Computed values

| compound | case | functional | remark | result |
|---|---|---|---|---|
| amorphous InGaZnO4 of low density (5.53 g/cm³) | O atom (neighbours Ga at 1.87 Å (which has 4 O), Zn at 2.02 Å (4 O), Zn at 2.05 Å (4 O), Ga at 2.13 Å (4 O); 2.53 Å from the defect) at an O vacancy holding two H (charge 0; as two H on metals; the missing O was bonded to 2 In, 1 Ga and 1 Zn; nearest metals Ga at 1.7 Å, Zn at 2.1 Å, In at 2.5 Å, In at 2.8 Å and Ga at 2.9 Å) | r2SCAN | such values missed their lab check; a learned potential made the glass; the sign means little, as η is near 1 | quadrupole coupling C_Q of ¹⁷O 2.76 MHz; field-gradient asymmetry η 0.92 |
| a free-standing (100) film of 3 cation layers cut from antipolar orthorhombic (Pbca) Hf0.5Zr0.5O2 | indexed on a 10.0 × 5.2 × 5.1 Å cell, Hf and Zr in alternate planes, bare | one-shot HSE06 on r²SCAN+rVV10 orbitals and geometries | this method missed its lab check; it may have no barrier to the lower form; only metastable; the k-mesh can miss a band edge | ionisation energy (from the bulk band edge, face with the higher vacuum level) 8.70 eV; ionisation energy (from the bulk band edge, face with the lower vacuum level) 8.49 eV |
| BCl2* → BCl* + Cl* on Mo(110) precovered with 23.2 B/nm² | periodic surface cell of 1.12 square nanometres | RPBE//rev-vdW-DF2 | - | activation barrier from the adsorbed reactant 0.28 eV; reverse activation barrier from the separately adsorbed products 1.13 eV; energy of the transition state less that on the clean surface, both relative to the gas 0.62 eV |
| gas-phase dissociation Ru(dmae)2 → Ru(dmae) + dmae | dmae: 2-dimethylaminoethoxo | B2GP-PLYP-D3(BJ)//ωB97X-D3(BJ) | not checked against measurements; a ground state's spin is unsure; spin-contaminated | bond dissociation energy at 0 K 5.38 eV |
| α-silicon nitride | Cr interstitial defect | DD-RSH-CAM | - | distance from the Cr atom to its nearest neighbour, N (charge +2) 2.14 Å; distance from the Cr atom to its nearest neighbour, N (charge +1) 2.28 Å; distance from the Cr atom to its nearest neighbour, N (charge -3) 2.27 Å |
| one Ca atom on free-standing pristine hexagonal bilayer SiO2 | where it lands, in a periodic sheet of 84 atoms | r²SCAN+rVV10 | - | highest filled level relative to the vacuum (on the atom's side) -2.99 eV; lowest empty level relative to the vacuum (on the atom's side) -2.35 eV |
| perovskite DyAlO3 | stress-free, space group Pnma | r²SCAN+rVV10 | not checked against measurements | mean bond length of Dy 2.364 Å; shortest bond of Dy 2.244 Å; effective coordination number of Dy 7.5; largest displacement of Dy from its ideal site 0.28 Å; mean bond length of Al 1.901 Å; shortest bond of Al 1.894 Å |
| gas-phase dissociative electron attachment e⁻ + Fe(dmbd)(CO)2 → Fe(CO)2⁻ + dmbd | dmbd: 2,3-dimethylbutadiene | ωB97M-V//ωB97X-D3(BJ) | not checked against measurements; a ground state's spin is unsure; spin-contaminated | thermochemical threshold energy at 0 K 1.09 eV |
| clean W(110) | reaction MoCl5 → MoCl4* + Cl* at a full inhibitor layer of pyrrole (bound by pyrrole → C4H4N* + ½ H2; 4.7 per nm²), less one molecule per cell,, 1.48 nm² surface unit cell, gas-phase pressure of 10 Pa | transition-state theory on rev-vdW-DF2//r²SCAN+rVV10 | not checked against measurements; from a constrained structure, not a true saddle; the product can fall back, so it assumes a further step that takes 1 s; with estimated vibrations | log10 of the net rate per site in s⁻¹, ignoring competing reactions (250 °C) 4.0; log10 of the net rate per site in s⁻¹, ignoring competing reactions (400 °C) 0.5; log10 of the net rate per site in s⁻¹, ignoring competing reactions (550 °C) -2.1 |
| a-SiBCN containing 8 at.% H (Si28B24N54C8H10 cell) | one triplet O2 molecule, at one cell's bottleneck, in a ring of 2 Si, 5 B, 2 C and 5 N atoms, centred 1.31 Å from the nearest atom of the undisturbed glass, closest contact O to H 1.96 Å, at the transition state | r²SCAN+rVV10 | the glass is a bond-switching model; the search can miss sites where the gas takes an electron or reacts; for the intact gas, which may also react with the glass | harmonic wavenumber of the guest with the glass held still (highest mode) 1470 cm-1; harmonic wavenumber of the guest with the glass held still (2nd highest mode) 340 cm-1; harmonic wavenumber of the guest with the glass held still (3rd highest mode) 290 cm-1; harmonic wavenumber of the guest with the glass held still (4th highest mode) 190 cm-1; harmonic wavenumber of the guest with the glass held still (5th highest mode) 160 cm-1 |
| fluorinated bixbyite In2O3(111), with 3.4 F per nm² | reaction In(NMe2)3* → In vacancy + In(NMe2)3(g) at a top In atom (originally bonded to 3 O and 3 F), 1.78 nm² cell | ωB97M-V//r²SCAN+rVV10 | not checked against measurements; a state may be metastable | desorption energy of the etch product 5.15 eV |
| wurtzite Al0.67Sc0.33N with Y on 8.33% of the cation sites | stress-free, one quasi-random Al28Sc16Y4N48 cell | r2SCAN | the same calculation in r2SCAN+rVV10 missed its lab check | optical permittivity perpendicular to c 5.19; optical permittivity along c 5.38 |
| BPSG (Si28B6P4O75 model, Si:B:P = 14:3:2) | reaction P-O + NH3 → P-NH2 + H-O of one molecule with one P-O bond, for the bond with the lowest-energy transition state found | PBE0-D3(BJ) on r²SCAN+rVV10 geometries | barely checked against measurements; the glass is a bond-switching model; probably about 0.2 eV too low, to judge by coupled cluster on molecules; includes the molecule's move from another atom, where it may react more easily | activation barrier (from the molecule's lowest state beside the bond) 2.01 eV |
| diamond cubic silicon | vacancy adjacent to a Sb substitutional, charge -2, spin 1/2, about D3d symmetry, nucleus: Si with 4 Si at 2.36 to 2.37 Å, 6.06 Å from the atom with the most spin, mean of 6 alike | HSE06 | probably depends on the cell's size; sensitive to the k-mesh | net spin on the atom (in its Voronoi cell) 0.007 electrons; net s spin on the atom (in its PAW sphere) 0.001 electrons; net p spin on the atom (in its PAW sphere) 0.003 electrons |
| vacancy-compensated Nd-doped HfO2 (monoclinic, P21/c) with 6.25% Nd on cation sites and 1.56% vacancies on O sites | stress-free, Hf30Nd2O63 SQS supercell, one configuration | r2SCAN | not checked against measurements | mean optical permittivity 4.52 |
| gas-phase reaction MoCl5 + SiH(OSiH3)3 → Mo(Si(OSiH3)3)Cl4 + HCl | second reactant: a molecular model of a hydride; surface modeled: silica | ωB97M-V//ωB97X-D3(BJ) | another of the model's groups binds in the highest saddle, which may lie too low | Eckart tunneling factor at the highest transition state (100 °C) 1.1; Eckart tunneling factor at the highest transition state (200 °C) 1.1; Eckart tunneling factor at the highest transition state (300 °C) 1; Eckart tunneling factor at the highest transition state (400 °C) 1 |